DD-PBE0 on HSE06 geometries gives a complex of Si at the Hf position and W at the Hf position in monoclinic hafnium oxide (Q = 0, S = 1, ~C1) a total spin-up minus spin-down population of the Hf atoms of 0.06 electrons, a total spin-up minus spin-down population of the O atoms of 0.42 electrons, a total spin-up minus spin-down population of the Si atoms of 0.01 electrons and a total spin-up minus spin-down population of the W atoms of 1.52 electrons. HSE06 gives a complex of Hf at the Al position and Ti at the Al position in 2H-aluminum nitride (charge 0, spin 1, about C1 symmetry, nucleus: Al with 4 N at 1.87 to 1.90 Å, 5.32 Å from the atom with the most spin) (remark: the isotropic part lacks core polarization) an a_iso(²⁷Al) of 8.66 MHz and a ²⁷Al dipolar hyperfine coupling b (A_∥ = a_iso + 2b) of 0.57 MHz. r2SCAN gives a Zn atom (bonded to 3 O and 1 H; to 4 O without the defect; 1.66 Å from the defect) at an O vacancy with one H 3.4 Å away (charge -1; as H on metal; the missing O was bonded to 4 Zn; the metals nearest to the vacant site are In at 1.8 Å, Zn at 1.9 Å, Zn at 1.9 Å, Zn at 2.7 Å and Zn at 3.1 Å) in amorphous indium-zinc oxide (1:3 In:Zn) (remark: not checked against measurements; a learned potential made the glass; it may ionize in a larger cell; metals trap two of the electrons, and in HSE06 such forms are almost never as stable as charge +1; without the cell's charged background, about 0.2 eV higher per unit of positive charge; with the core hole its sign may differ) a Zn 1s binding energy shift in the initial-state approximation, relative to the Zn mean in the pristine film of 0.41 eV and a change in the atom's initial-state Zn 1s binding energy on introducing the defect of 0.58 eV. HSE06 gives Fe at the Y position in C-type yttrium oxide (lattice site of multiplicity 8 and Wyckoff letter a, bonded to 6 O, bond lengths averaging 2.28 Å) a closest iron–oxygen distance, charge state +2 of 1.93 Å, a displacement of Fe from the lattice site in charge state +2 of 0.00 Å, a closest iron–oxygen distance, charge state +1 of 1.92 Å, a displacement of Fe from the lattice site in charge state +1 of 0.00 Å, a closest iron–oxygen distance, charge state 0 of 2.13 Å and a displacement of Fe from the lattice site in charge state 0 of 0.00 Å. r²SCAN on HSE06 geometries predicts that B on Ga's site next to F on N's site in wurtzite GaN (P63mc) (charge +1, spin 1/2, about C1 symmetry, nucleus: N with 4 Ga at 1.94 to 1.96 Å, 1.96 Å from the atom with the most spin) (remark: this charge is never the stable one; in a test radical the isotropic part was over 25% off the all-electron value) has an isotropic ¹⁴N hfcc of 25.5 MHz and a dipolar hyperfine coupling T of ¹⁴N (A∥ = A_iso + 2T) of 2.25 MHz. r²SCAN+rVV10 predicts that the polar Pca2₁ phase of ZrO₂ with 6.25 cat.% Ca and 6.25 cat.% W (σ = 0, Zr₂₈Ca₂W₂O₆₄ SQS (one configuration), lowest path found for P reversal of 32 f.u., no constraint on the path) has a V/N_cation at the transition state of 34.45 Å³ and a computed band-gap energy (at the transition state) of 3.15 eV. B2GP-PLYP-D3(BJ)//ωB97X-D3(BJ) gives dissociative ionization of gas-phase AsCl₂(hmds) via e⁻ + AsCl₂(hmds) → AsCl₂ + hmds⁺ (rearranged isomer) + 2 e⁻ (hmds: bis(trimethylsilyl)amido) (remark: not checked against measurements) a thermochemical onset at 0 K of 8.87 eV. r²SCAN+rVV10 gives a 5-atom Ag cluster on bare rutile TiO2(110) (lowest flat-lying form) (remark: depends on the slab's thickness) a closest Ag···Ag contact within the cluster of 2.64 Å, a shortest distance to a surface O atom of 2.33 Å, a q_B(cluster) of 0.90 e, a net spin magnetisation of the cluster by Hirshfeld partitioning of 0.0 μ_B and a binding energy of the cluster to the surface, relative to the free cluster in the same frozen geometry (positive if bound) of 4.33 eV. r²SCAN ΔSCF on r²SCAN+rVV10 geometries predicts that an F atom (in FXe; bonded to Xe) of reacted XeF2 (split into FXe (on O) and F (on In)) on pristine bixbyite-type In₂O₃(111) (coverage 0.56 × 10¹⁴ cm⁻²) (remark: not checked against measurements; other products may be lower; less sure, as electrons probably drifted into a level that the hole pulls down; a charge-transfer final state, so the main line may lie higher) has a chemical shift ΔE_b of the fluorine 1s binding energy relative to fluorine bonded to xenon in XeF₂ vapour of -2.62 eV and a final-state term of ΔBE(F 1s) vs. gas-phase XeF₂ (reference F bonded to Xe) of -1.78 eV. optB88-vdW on rev-vdW-DF2 geometries predicts that an ordered monolayer of the amine C10H6F17N (R-NH2 → RNH2*, R = 1H,1H,2H,2H-perfluorodecyl) on clean Pt(111) single-crystal surface (remark: this kind of calculation missed its lab check) has a surface coverage that minimizes the energy per molecule (out of 2.5, 3 and 3.75) of 2.50 molecules/nm². RPBE//rev-vdW-DF2 gives CH₃CH₂O* → CH₃CHO* + H* on Ni(111) (remark: not checked against measurements) a reaction energy for separately adsorbed reactants and products of 0.42 eV. rev-vdW-DF2 predicts that the formation of Si(CH₃)₂(OC(CF₃)(CHC(CF₃)(O)))* and CH₃* from Si(CH₃)₃(OC(CF₃)(CHC(CF₃)(O)))* on the Cu(111) slab (remark: this method missed its lab check) has an intrinsic activation energy of the surface step, from the adsorbed reactant of 1.75 eV and a saddle-point energy with respect to the gaseous reactant of 0.95 eV. HSE06 on r²SCAN geometries gives an O atom (bonded to 3 Ga; 3.72 Å from the defect) at an O vacancy holding one H (charge +1; as H on metal; the missing O was bonded to 3 Ga; nearest metals Ga at 1.9 Å, Ga at 2.1 Å, Ga at 2.4 Å, Ga at 3.4 Å and Ga at 3.6 Å) in amorphous indium-gallium oxide (1:5 In:Ga) (remark: such values missed their lab check; a learned potential made the glass; includes a lasting rearrangement of the glass) a ¹⁷O QCC (C_Q) of 7.22 MHz. r²SCAN+rVV10 on r²SCAN geometries predicts that Ge interstitial in a-ZrO₂ (electron chemical potential at midgap) (remark: not checked against measurements; a learned potential made the glass) has a most stable charge state of 4 e. HSE06 gives In-on-Al substitutional defect near the amorphous Al₂O₃/amorphous InGa₃Zn₂O₈ heterointerface (distance to interface 2 = 2.3 Å, in a-Al₂O₃, O coordination number 4) (remark: one site in one model; a metastable level; involves a charge at which the stack's own anions bond to each other; this method missed its lab check) an E_t − E_v (+2/+1), a-InGa₃Zn₂O₈ of 1.40 eV, a trap depth below the conduction band of amorphous InGa₃Zn₂O₈, +2/+1 transition of 1.46 eV, an E_t − E_v (+2/+1), a-Al₂O₃ of 1.06 eV and a trap depth below the conduction band of amorphous Al₂O₃, +2/+1 transition of 4.38 eV. HISS predicts that a complex of Zn at the Ga position and a Ga vacancy defect in zinc blende gallium arsenide (F-43m) (M_tot = 2 μ_B at q = 0, M_tot = 1 μ_B at q = -1) (remark: the same atoms are lower as another defect; it has rearranged away from the named sites; such values missed their lab check) has a vertical optical emission energy, conduction band to defect, charge 0 before capture of 0.28 eV, a vertical optical ionization energy, electron to the conduction band, initial charge state -1 of 1.59 eV, a vertical emission energy for recombination of a valence band hole with the defect in charge state -1 of 0.12 eV and an optical ionization energy (vertical) for hole detrapping from charge 0 of 1.44 eV. r2SCAN predicts that diffusion of the pair of substitutional P and a vacancy on Si sites along the Σ5 (310)[001] symmetric tilt grain boundary in fluorite NiSi2 (remark: not checked against measurements; a lower path may exist) has an energy barrier to migration along [001] of 1.84 eV, an energy barrier to migration along [1-30] of 2.16 eV, a lowest activation energy for migration along the boundary minus that in the bulk of 0.37 eV and a migration barrier in the easiest direction minus the bulk's, plus the segregation energy of -0.38 eV. HSE06 on r²SCAN geometries predicts that an O atom (bonded to 3 In and 1 Zn; 2.56 Å from the defect) at an O vacancy with one H 2.6 Å away (charge -1; as H on metal; the missing O was bonded to 2 In and 2 Zn; the metals nearest to the vacant site are In at 1.6 Å, In at 2.0 Å, Zn at 2.2 Å, Zn at 2.3 Å and Ga at 3.4 Å) in reduced-density amorphous InGaZnO₄ (ρ = 5.24 g cm⁻³) (remark: such values missed their lab check; a learned potential made the glass; metals trap two of the electrons, and in HSE06 such forms are almost never as stable as charge +1) has a ¹⁷O QCC (C_Q) of 2.10 MHz. DD-RSH-CAM predicts that Pt on Sc's site in cubic Sc2O3 (Ia-3) (on the 24d site with 6 O neighbours at a mean 2.12 Å) has a closest platinum–oxygen distance, charge state +3 of 1.91 Å, a displacement of Pt from the lattice site in charge state +3 of 0.05 Å, a closest platinum–oxygen distance, charge state +2 of 1.96 Å, a displacement of Pt from the lattice site in charge state +2 of 0.02 Å, a closest platinum–oxygen distance, charge state +1 of 2.02 Å and a displacement of Pt from the lattice site in charge state +1 of 0.06 Å. optB88-vdW//rev-vdW-DF2 predicts that the reaction Ru(EtCp)(dmpd)* → Ru(dmpd)* + (EtCp)* on Ru(10-15) precovered with 5.9 CO per nm² (1.69 nm² cell, dmpd: 2,4-dimethylpentadienyl) (remark: the same calculation in rev-vdW-DF2 missed its lab check on clean surfaces' barriers; no saddle was found on the path; the clean surface's value is doubtful; it binds differently on the clean surface) has an adsorbate-induced change in the proposed pathway's maximum energy with respect to the clean surface (gas reference) of 0.50 eV. r2SCAN gives an O atom (bonded to 1 Ga and 2 Zn; 2.94 Å from the defect) at an O vacancy with one H 2.8 Å away (charge -1; as H on metal; the missing O was bonded to 2 Ga and 1 Zn; the metals nearest to the vacant site are Ga at 1.5 Å, Ga at 1.5 Å, Zn at 2.6 Å, Ga at 3.5 Å and Zn at 3.5 Å) in amorphous gallium-zinc oxide (2:1 Ga:Zn) (remark: such values missed their lab check; a learned potential made the glass; metals trap two of the electrons) a ¹⁷O QCC (C_Q) of 4.66 MHz and an EFG asymmetry parameter η of 0.76. HSE06 predicts that B on C's site next to a vacancy of C in C (Fd-3m) (net spin 2 μB at charge -1 and 1 μB at charge -2) (remark: the pair isn't bound at some charges; from an extrapolated curve; such barriers missed their lab check, and real ones can be far lower) has a ΔE_b for electron capture, q = -1 (classical, from potential energy curves along the configuration coordinate) of 1.33 eV. HSE06-D3(BJ) predicts that the band of the Si-O stretch of O bonded to Hf and Si (mixed with the Hf-O stretch of O bonded to Hf and Si; one mode per cell) at the reacting site after the step O-HfCl3* + H2 → O-HfHCl2* + HCl (earlier: HfCl4 binds at O-H and loses Cl as HCl) on α-cristobalite SiO₂(101) surface with 4.9 single silanol groups per nm² (1.6 nm² surface cell) (remark: not checked against measurements; the product may have lower forms) has an IR band intensity per simulation cell (electric field along the surface normal) of 270 km/mol. r2SCAN predicts that the C-O pair (C off-centre on a vacant Ni site and O off-centre on a vacant Ni site) in NiAl (Pm-3m) (CsCl type structure, 108-site supercell) (remark: the two sharing one site, which wasn't tried, may be lower) has a C–O distance in the lowest-energy configuration found of 2.73 Å.